Computed values

## Cl loss from SiBr2Cl* to give SiBr2* and Cl* on Si-terminated C49-TiSi2(021) (a axis shortest, b axis longest)
RPBE//rev-vdW-DF2 results
remark: not checked against measurements
ΔE of reaction with adsorbates at infinite separation: -0.54 eV

## H/Ru(0001) (θ = 1 ML, fcc hollows), reaction Ru(EtCp)2 → Ru(EtCp)* + EtCp* (Ru(EtCp)2 = bis(ethylcyclopentadienyl)ruthenium), 1.01 nm² of surface per supercell
r2SCAN+rVV10 results
remark: not checked against measurements
ΔE_rxn (separated reactants → adsorbed products): -0.07 eV

## Mo(110) (clean surface), reaction [C4H9S]* + HfCl4 → Cl* + [C4H9S]HfCl3 at a full inhibitor layer of butanethiol (bound by BuSH → C4H9S* + ½ H2; 5.9 per nm²), 1.54 nm² of surface per supercell
r2SCAN+rVV10 results
remark: not checked against measurements
overall reaction energy, separated reactants to separated products: 2.48 eV

## reaction Al(dmap)* → Al* + dmap* on Al/Ni-terminated NiAl(110), dmap: 1-dimethylamino-2-propoxide
r2SCAN+rVV10//rev-vdW-DF2 results
remark: this method puts whole depositions too far uphill
ΔE of reaction with adsorbates at infinite separation: 1.42 eV

## otherwise clean Si0.5Ge0.5(001)-2×1, strained to the lattice of Si (−2.0%), reaction SiH3* → SiH2* + H* (decomposition of an adsorbed fragment; the group's H moves to a surface Si atom that is three or more bonds from its site, and its Si atom bonds to a surface Ge atom that is two bonds from its site) at the two atoms of one dimer (Si-SiH3 and Si-H), 2.36 nm² cell
HSE06-D3(BJ)//r2SCAN+rVV10 results
remark: not checked against measurements; a state with two lone dangling bonds may have a lower, spin-polarized form; one random arrangement of the alloy; the reference surface relaxed to a lower form
reaction energy: -0.14 eV

## amorphous SiO2 surface with an OH density of 4.1 nm⁻², reaction Mo(CO)6 → Mo(CO)5* + CO at a full inhibitor layer of 2,2,6,6-tetramethyl-3,5-heptanedione (enol) (bound by Hthd + OH* → C11H19O2* + H2O; 1.4 per nm²), 1.45 nm² of surface per supercell
optB88-vdW//r2SCAN+rVV10 results
remark: not checked against measurements; one patch of a glass that a learned potential made; the reference layer relaxed to a lower form; the separated products may be too high; the slab has a lower form
overall reaction energy, separated reactants to separated products: 0.77 eV

## otherwise H-terminated Si(111), reaction I* + H* → HI(g) (recombinative desorption) at two neighbouring top atoms (Si-I and Si-H), slab model with a 1.15 nm² lateral cell
HSE06-D3(BJ)//r2SCAN+rVV10 results
remark: not checked against measurements
overall reaction energy, products separated: 3.43 eV

## CH3C(CH2)NCCHN* ⟶ CH2C(CH2)NCCHN* + H* at the Ni-terminated (100) facet of δ-phase Ni2Si (lattice constants b < a < c)
r2SCAN+rVV10//rev-vdW-DF2 results
remark: not checked against measurements
ΔE of reaction with adsorbates at infinite separation: 0.22 eV

## CH3CHCH2* → CH3CHCH* + H* on Ir(111)
r2SCAN+rVV10//rev-vdW-DF2 results
remark: not checked against measurements
ΔE of reaction with adsorbates at infinite separation: -0.30 eV

## CHCHCHCHCCHC* → CCHCHCHCCHC* + H* on Ni(111)
optB88-vdW//rev-vdW-DF2 results
remark: not checked against measurements
ΔE of reaction with adsorbates at infinite separation: -0.10 eV

## amorphous Si3N4 film surface with NH2 and NH site densities of 4.3 and 4.3 nm⁻², respectively, reaction N-H* + HfCl4 → N-HfCl3* + HCl at a full inhibitor layer of butylamine (bound by BuNH2 → C4H11N*; 1.7 per nm²), 1.16 nm² of surface per supercell
optB88-vdW//r2SCAN+rVV10 results
remark: not checked against measurements; its edge-sharing tetrahedra may be unusually reactive; one patch of a glass that a learned potential made; the slab has a lower form
overall reaction energy, separated reactants to separated products: -1.22 eV

## surface reaction MoO(OH)(a) → MoO2(a) + H(a) on the Si termination of hexagonal MoSi2(10-11)
r2SCAN+rVV10//rev-vdW-DF2 results
remark: this method puts whole depositions too far uphill
ΔE of reaction with adsorbates at infinite separation: -0.40 eV

## the reaction AlI4* → AlI3* + I* on Al-terminated Al3Ta(110)
r2SCAN+rVV10//rev-vdW-DF2 results
remark: this method puts whole depositions too far uphill; a bond is so stretched that an adsorbate may be little more than its pieces
ΔE of reaction with adsorbates at infinite separation: -0.82 eV

## hydrogenated amorphous silicon carbide (SiC:H) with 42% H (modelled as Si40C44H60), reaction Si-H + NH3 → Si-NH2 + H2 of one molecule with one Si-H bond, lowest found in a search over such bonds
rev-vdW-DF2 on r2SCAN+rVV10 geometries results
remark: the same calculation in r2SCAN+rVV10 missed its lab check on reaction energies; the glass is a bond-switching model
net reaction energy (zero at infinitely separated molecule and glass, byproduct evolved as free gas, exothermic negative): -0.40 eV

## Cl-covered Pt(111) (0.9 Cl atoms per nm² on the terrace), etch step *PtCl3 + *Cl → PtCl4(g) (the Pt is an adatom, and takes Cl from the terrace), periodic surface cell, 1.07 nm² in area
RPBE//r2SCAN+rVV10 results
remark: not checked against measurements; its electronic state is in doubt
E_rxn to the adsorbed product state: 0.27 eV
reaction energy with the product kept adsorbed in its lowest-energy geometry found: 0.19 eV

## mono-Cl-terminated Ge(111), one Cl per top-layer Ge, etch step (*Ge)GeCl3 → *GeCl + GeCl2(g) (GeCl2 leaving; once the site has reacted with 2 HCl), periodic surface cell, 1.25 nm² in area
RPBE//r2SCAN+rVV10 results
remark: not checked against measurements; includes the strain of a crowded layer
E_rxn to the adsorbed product state: -1.42 eV

## amorphous MgSiO3 network, reaction Si-O + H2O → Si-OH + H-O of one molecule with one Si-O bond, representative scissile bond of 1.62 Å, attacked Si center 4-fold coordinated by O, departing O 2-fold by Si with a bond angle of 122°
r2SCAN+rVV10 results
remark: this method missed its lab check on reaction energies; a learned potential made the glass; other bonds change too; the search is unsure in glasses with a metal; the attacked bond doesn't fully break
reaction energy ΔE referenced to the isolated molecule and the bare glass, negative if favorable: 0.69 eV

## the reaction Si2H6* → SiH3SiH2* + H* on Si-terminated MnP-type RhSi(011) (axes b < a < c)
optB88-vdW//rev-vdW-DF2 results
remark: not checked against measurements; an adsorbate has partly split
ΔE of reaction with adsorbates at infinite separation: -1.08 eV

## surface reaction H2O* + Cl* ⟶ HCl* + OH* on the Ni/Si-terminated NiSi(111) slab
rev-vdW-DF2 results
remark: not checked against measurements
ΔE of reaction with adsorbates at infinite separation: 0.49 eV

## splitting of surface-bound SiH2Cl2 into surface-bound SiH2Cl and Cl on the Co/Si-terminated (100) face of CoSi already carrying 20.5 adsorbed cobalt atoms per square nanometer, slab area 1.17 × 10⁻¹⁴ cm² per cell
r2SCAN+rVV10//rev-vdW-DF2 results
remark: not checked against measurements; the energy of spin polarization is rev-vdW-DF2's; it may split as it lands; an adsorbed state may be short-lived; the slab's lower magnetic state isn't used
ΔE of reaction with adsorbates at infinite separation: -2.86 eV

## scission of surface-bound CH2C into surface-bound CH2 and a carbon adatom on Cu(111)
r2SCAN+rVV10//rev-vdW-DF2 results
remark: not checked against measurements
ΔE of reaction with adsorbates at infinite separation: 2.20 eV

## amorphous InGaZnO4 network, reaction Ga-O + HF → Ga-F + H-O of one molecule with one Ga-O bond, one 1.89 Å bond screened for low product energy, nearest neighbours 5 O for the attacked Ga and 2 Ga plus 1 Zn for the leaving O, whose remaining bonds lie 96° and 149° from this one
PBE0-D3(BJ) on r2SCAN+rVV10 geometries results
remark: the same calculation in r2SCAN+rVV10 missed its lab check on reaction energies; a learned potential made the glass; other bonds change too; the search is unsure in glasses with a metal; the molecule falls apart with no barrier; the attacked bond doesn't fully break
reaction energy ΔE referenced to the isolated molecule and the bare glass, negative if favorable: -1.34 eV

## the reaction Sc(C2H5)I2* + H* → ScI2* + C2H6* on Al/Sc-terminated Al3Sc(111)
RPBE//rev-vdW-DF2 results
remark: this method puts whole depositions too far uphill
ΔE of reaction with adsorbates at infinite separation: -0.30 eV

## bare TiN(100), reaction Hf(NMe2)4 → C8H23HfN4* + H* (by C-H scission, on the surface's metal atoms; Hf(NMe2)4 = tetrakis(dimethylamido)hafnium), 1.16 nm² cell
r2SCAN+rVV10 results
remark: not checked against measurements
ΔE_rxn (separated reactants → adsorbed products): -2.97 eV

## Mo(HF)NF3* → MoNF3* + HF* on the Mo/N-terminated β-Mo2N(001) surface
r2SCAN+rVV10//rev-vdW-DF2 results
remark: this method puts whole depositions too far uphill
ΔE of reaction with adsorbates at infinite separation: -0.05 eV

## TiF4* + H* → TiF3* + HF* on Al-terminated Al3Ti(110)
r2SCAN+rVV10//rev-vdW-DF2 results
remark: this method puts whole depositions too far uphill; may include the slab's own magnetism
ΔE of reaction with adsorbates at infinite separation: 2.30 eV

## Rh(111) with 4.0 F per nm² on its terrace, etch step *RhF3 + *F → RhF4(g) (the Rh is an adatom, and takes F from the terrace), 0.99 nm² cell
r2SCAN+rVV10 results
remark: not checked against measurements; r2SCAN+rVV10's magnetism here may be an artefact
E_rxn to the adsorbed product state: -0.37 eV
reaction energy with the product kept adsorbed in its lowest-energy geometry found: -0.52 eV

## reaction Al(CH3CH(CH2)CH3)2(N(CH3)2)* → Al(CH3CH(CH2)CH3)(N(CH3)2)* + CH3CH(CH2)CH3* on Al-terminated γ-TiAl(110)
RPBE//rev-vdW-DF2 results
remark: this method puts whole depositions too far uphill
ΔE of reaction with adsorbates at infinite separation: -0.56 eV

## AlN(11-20) surface without adsorbates, reaction Mg (adatom) + Al (top layer) → Mg (top layer) + Al (adatom) (an adatom's exchange into the top layer), slab model with a 1.07 nm² lateral cell
RPBE//r2SCAN+rVV10 results
remark: not checked against measurements
reaction energy: 0.52 eV

## the reaction CO* → C* + O* on Si-terminated CoSi2(111) precovered with 3.6 CO per nm², 1.12 nm² cell
RPBE//rev-vdW-DF2 results
remark: not checked against measurements
ΔE of reaction with adsorbates at infinite separation: 1.92 eV